{"compound": "Al0.75Ga0.25As0.1875P0.8125–Al0.6875Ga0.3125As0.4375P0.5625 heterointerface, (001) orientation, at the in-plane lattice constant of GaP", "method": "HSE06 + SOC", "conduction band discontinuity ΔE_c (positive if higher in Al0.6875Ga0.3125As0.4375P0.5625) [eV]": 0.056, "valence band discontinuity ΔE_v (positive if higher in Al0.75Ga0.25As0.1875P0.8125) [eV]": -0.230, "theoretical E_g(Al0.75Ga0.25As0.1875P0.8125) [eV]": 2.032, "theoretical E_g(Al0.6875Ga0.3125As0.4375P0.5625) [eV]": 1.858}
{"compound": "P63/mmc Ti2AlC(0001) on P31c Si3N4(10-10)", "method": "r²SCAN+rVV10", "d_min (film–substrate) [Å]": 2.06, "interfacial dipole [eV]": -1.13}